DFT results

Crystal  Symmetry  Functional  Remark  net spin moment [μB per atom]  experiment
lithium nickel vanadium oxide Li₂NiVO₄  No. 8  DFT-r2SCAN  -  0.00  -
Ac₃Pm₂AsS₃  No. 156  DFT-r2SCAN  4f moments left out; the magnetic order is undecided  0.15  -
WB₃P₅  No. 186  DFT-r2SCAN  -  0.00  -
manganese hydride Mn₂H₃  No. 164  DFT-r2SCAN  -  0.00  -
Co-Zn-Ga compound CoZn₂Ga₂  No. 224  DFT-r2SCAN  -  0.00  -
Sr₂NI  No. 166  r²SCAN+rVV10  -  0.00  -
NaMoF6  Fm-3m  DFT-r2SCAN  -  0.12  -
lutetium yttrium oxide LuYO₃  No. 148  r²SCAN+U  -  0.00  -
Ba2CeLuO6  Pm  DFT-r2SCAN  -  0.00  -
cesium silver gold bromide Cs₂AgAuBr₆  No. 139  DFT-PBE  -  0.00  -
Li5CuSe3  P3m1  r²SCANh  -  0.00  -
gallium zirconium iodide Ga₂ZrI₆  No. 148  r²SCAN+rVV10  -  0.00  -
LiYZr2O6  Pmn21  DFT-r2SCAN  -  0.00  -
Fe2O(PO4)  P4122  r²SCAN+U  -  0.00  -
LaAu2Al2  P4/nmm  DFT-r2SCAN  -  0.00  -
TiIrGe  P63/mmc  DFT-PBE  -  0.00  -
K2FeVS4  P4222  DFT-r2SCAN  -  0.00  -
BiBaTeS₂  No. 64  r²SCAN+rVV10  -  0.00  -
potassium sodium rhodium chloride K₂NaRhCl₆  No. 164  HSEsol  -  0.00  -
FeVO3  R-3  r²SCAN+U  -  0.60  FeVO3 (phase not stated): saturation moment per atom 0.03 μB (4.2 K, at 11 kG, weak net moment, vibrating coil magnetometer)
copper fluoride CuF₄  No. 43  r²SCAN+rVV10  -  0.00  -
copper tantalum sulfide CuTa₃S₆  No. 193  r²SCAN+rVV10  -  0.00  -
silver beryllium bromide Ag₂BeBr₄  No. 121  r²SCAN+rVV10  -  0.00  -
BiFeO3  Pbam  PBE+U  -  0.00  BiFeO3 (perovskite): saturation moment per atom 0.01 μB (in a saturating field, 5 K, weak ferromagnetism of canted antiferromagnet, epitaxial film, SQUID magnetometry)
CdTiI6  R3  r²SCAN+D4  -  0.00  -
rubidium boride RbB₆  No. 221  DFT-r2SCAN  -  0.00  -
magnesium nickel hydride Mg₂NiH₄  No. 111  DFT-r2SCAN  -  0.00  -
titanium osmium phosphide TiOsP  No. 62  r²SCAN+rVV10  -  0.00  -
Na5InS4  I-42d  DFT-r2SCAN  -  0.00  -
Pd2ZnAl  P4/mmm  DFT-r2SCAN  -  0.00  -
cesium manganese fluoride CsMnF₄  No. 189  r²SCAN+U+rVV10  -  0.00  -
Na3BO3  P21/c  DFT-r2SCAN  -  0.00  -